When hexagonal Ir2Si3 [P63/mmc] is calculated with r²SCAN, the unscreened plasma energy of free electrons is 5.83 eV, the least unscreened plasma energy over polarisations is 4.25 eV, the lowest plasmon is 22.16 eV, the plasmonic quality −ε1/ε2 at 633 nm is 0.03, the sunlight absorbed by an opaque piece is 43 % and the daylight through a 10 nm film is 33 %.
When cubic CuNi2O4 [Fd-3m] is calculated with r2SCAN+U, the unscreened plasma energy of free electrons is 2.30 eV, the plasmonic quality −ε1/ε2 at 633 nm is 0.45, the sunlight absorbed by an opaque piece is 52 %, the daylight through a 10 nm film is 69 % and the mean interband ε2 from 800 to 2500 nm is 16.
When Sr3Rh2P [R-3c] is calculated with r²SCAN, the unscreened plasma energy of free electrons is 3.96 eV, the least unscreened plasma energy over polarisations is 1.33 eV, the lowest plasmon is 8.21 eV, the sunlight absorbed by an opaque piece is 55 %, the daylight through a 10 nm film is 46 % and the width of hyperbolic range is 1.05 eV.
We ran r²SCAN on tetragonal Fe2NNiPd [P4/mmm] and found that its unscreened plasma energy of free electrons is 3.38 eV, its least unscreened plasma energy over polarisations is 3.17 eV, its sunlight absorbed by an opaque piece is 46 %, its daylight through a 10 nm film is 27 %, its width of hyperbolic range is 0.00 eV and its mean interband ε2 from 800 to 2500 nm is 32.